First-principles data

crystal; symmetry; system; method; remark; result
GeO2; P6422; -; GGA-PBEsol; doubtful; "mean distance to the nearest neighbour 1.754 Å; lattice constant c 5.941 Å; mean distance from Ge to its 4 nearest neighbours 1.754 Å"
Li2RhGa; F-43m; -; GGA-PBEsol; -; "density of states within about 0.2 eV of the Fermi level 0.327 states/eV per atom; mean Fermi velocity 7.820 10⁵ m/s"
Al2TeSe; -; sheet; HSE03; doubtful; electron affinity 3.5 eV
MoS2; -; substitutional Sb impurity at the Mo site in a sheet, site fraction 1/12; GGA-PBE; -; substitution energy 5.3 eV